Computed values

* MgSn₂Y (No. 123), under +0.75% shear between [001] and [110]: SCAN average DOS within approximately ±0.2 eV of the Fermi level 0.436 states/eV per atom, avg. Fermi velocity vF 7.556 10⁵ m/s, E(ε) − E(0) 0.137 meV/atom, shear stress 0.235 GPa
* AlIrRhZn (No. 216), (110) in-plane biaxial strain of -2.4%: LDA average DOS within approximately ±0.2 eV of the Fermi level 0.237 states/eV per atom, avg. Fermi velocity vF 9.387 10⁵ m/s, E(ε) − E(0) 23.78 meV/atom, mean in-plane stress σ∥ (positive = tensile) -12.68 GPa
* Pd₃Sn (No. 59): LDA average DOS within approximately ±0.2 eV of the Fermi level 0.380 states/eV per atom
* Cu₃Nb (No. 123): r²SCAN average DOS within approximately ±0.2 eV of the Fermi level 0.494 states/eV per atom, avg. Fermi velocity vF 5.602 10⁵ m/s, directionally averaged bare plasma frequency 6.301 eV, Drude ħω_p (ab-plane component) 7.145 eV, Drude ħω_p (c-axis component) 4.123 eV, directionally averaged resistivity–mean free path product 8.644 10⁻¹⁶ Ω m²